SrMg2Pt [R3m] / optB88-vdW / DOS near EF (about ±0.2 eV): 0.528 states/eV per atom / ⟨vF⟩: 6.122 10⁵ m/s
FeNiSe4 [C2/m], Mn substituting for Ni, 1 in 6 / BEEF-vdW (remark: doubtful: it includes the strain energy of another functional's geometry) / substitution energy E_sub: -0.63 eV
CN4Nb8 [P4/mmm, #123] / DFT (LDA) / DOS near EF (about ±0.4 eV): 0.590 states/eV per atom
InLaMgSr, thin (110)-oriented layer, around 14 angstroms thick, outermost indium swapped out for cadmium / vdW-DF2 / electron work function: 3.32 eV